Calculated properties

With rev-vdW-DF2, we obtain for the reaction Cu(acac)2* → Cu(acac)* + acac* on Al-terminated θ-CuAl2(001) precovered with 3.8 CH3 per nm² (1.83 nm² cell, acac: acetylacetonate) (remark: the barrier may be far too high, as the path may not begin at the reactant's lowest pose; the surface itself rearranges; the layer rearranges into a higher form than its reference, and a lower one may exist; the search may have missed a lower arrangement of the layer; an earlier saddle may be higher) a Cu-O distance in the transition state (breaking bond) of 2.28 Å, a magnitude of the transition state's imaginary frequency (rigid slab) of 35 cm-1, a net Bader charge on the adsorbate in the transition state of -3.62 e and a zero-point correction to the forward barrier of -0.04 eV.